Computed values

PBEsol run on GeSnSi4N8 (space group P1), +1.2% uniaxial strain along [100] finished: calculated Eg = 2.72 eV
LAK run on MgCu2 (space group Fd-3m, No. 227), at p = 5 GPa finished: calculated Eg = 0.00 eV [measured: MgCu2 (Fd-3m) at ambient pressure: band gap = 0 eV (metallic, no gap)]